| compound | space group | system | experiment | method | remark | magnetic moment [μB per atom] |
|---|---|---|---|---|---|---|
| PdPtMn₂ intermetallic | No. 216 | - | - | rSCAN | not the ground state | 2.17 |
| MnFe₂Ni₃ intermetallic | No. 51 | +1.5% uniaxial strain along [001] | - | DFT-PBE | - | 1.57 |
| zinc manganese selenide ZnMn₂Se₄ | No. 227 | +0.5% uniaxial strain along [001] | - | DFT-PBEsol | - | 1.08 |
| Mn3NiN | Pm-3m | -0.75% uniaxial strain along [001] | - | DFT-PBEsol | - | 1.41 |
| hafnium niobium titanium oxide HfNbTi₂O₈ | No. 35 | +1.5% shear strain between [100] and [001] | - | r2SCAN+D3(BJ)-ATM | - | 0.08 |
| chromium vanadium oxide CrVO₃ | No. 155 | +1% biaxial strain in the (0001) plane | - | PBE+U | - | 0.00 |
| Co₅Pd₃ intermetallic | No. 12 | -4.5% uniaxial strain along [010] | - | vdW-DF-cx | - | 1.21 |
| Fe₂Co₃Pt₃ intermetallic | No. 115 | +2.4% uniaxial strain along [001] | - | DFT-r2SCAN | - | 1.63 |
| titanium vanadium platinum boride Ti₂V₂Pt₄B₇ | No. 139 | - | - | DFT-PBE | - | 0.00 |
| Ni₃Pt intermetallic | No. 221 | on the lattice of Ni3Fe | unstrained Ni3Pt (Cu3Au type (L1_2), ordered, Pm-3m): saturation moment per atom 0.38 μB (annealed, ordered; extrapolated to 0 K) | WC | - | 0.49 |
| MoCoS₂Se₂ | - | 2D sheet | - | DFT-PBE | - | 0.16 |
| cobalt germanide CoGe | No. 221 | - | - | DFT (LDA) | - | 0.26 |
| CdNi2Br6 | - | sheet, +2% uniaxial strain in its plane, at right angles to a shortest lattice vector | - | DFT (LDA) | - | 0.44 |
| manganese zinc gallium nitride Mn₆ZnGaN₂ | No. 225 | - | - | DFT-PBE | - | 0.73 |
| H2CoO2 | P-3m1 | -0.5% biaxial strain in the (0001) plane | - | r2SCAN+rVV10 | - | 0.60 |
| iridium manganese oxide IrMnO₄ | No. 65 | - | - | RPBE | not the ground state | 0.40 |
| copper manganese oxide CuMnO₂ | No. 2 | - | - | DFT-PBE | - | 0.00 |
| Ag2NiO2 | R-3m | - | - | RPBE | - | 0.15 |
| manganese sulfide MnS₂ | No. 205 | - | - | DFT-r2SCAN | - | 0.33 |
| manganese chromium oxide MnCr₂O₄ | No. 109 | - | MnCr2O4 (spinel, Fd-3m): saturation moment per atom 0.171 μB | DFT-r2SCAN | - | 0.00 |
| titanium niobium iodide TiNbI₈ | No. 5 | - | - | DFT (LDA) | - | 0.10 |
| TiGdO₃Cl | No. 12 | - | - | PBE+U | - | 1.17 |
| C14 Laves phase Fe₂Zr | - | at 4.5 GPa | Fe2Zr (C15, Fd-3m) at ambient pressure: saturation moment per atom 1.07 μB | DFT-PBE | - | 0.99 |
| erbium niobium carbide ErNbC₂ | No. 166 | - | - | DFT-r2SCAN | - | 0.74 |
| MnPtNi intermetallic | No. 156 | - | - | DFT-r2SCAN | not the ground state | 1.62 |
| Ir₃Fe₃AsP₂ | No. 6 | - | - | DFT (LDA) | - | 0.68 |
| alpha-Fe₂O₃ | - | spins alternating (10-10) planes | Fe2O3 (α (hematite), R-3c): saturation moment per atom 0.002 μB (in a saturating field, along perpendicular to [111], weak ferromagnetic moment of canted antiferromagnet) | DFT-r2SCAN | - | 0.00 |
| CaCu5-type Co₅La | - | - | saturation moment per atom 1.18 μB (CaCu5 type, 4.2 K) | LAK | - | 1.39 |
| Al₃Fe₃Se₄O₄ | No. 160 | on the lattice of Fe3Al3S4O4 | - | DFT-PBE | - | 0.58 |
| lithium iron molybdenum oxide LiFeMo₂O₈ | No. 2 | - | - | PBE+U | - | 0.00 |
| bismuth iron selenide BiFeSe₃ | No. 160 | - | - | DFT-PBEsol | - | 0.55 |
| hafnium vanadium sulfide HfVS₄ | No. 7 | - | - | TPSS | - | 0.17 |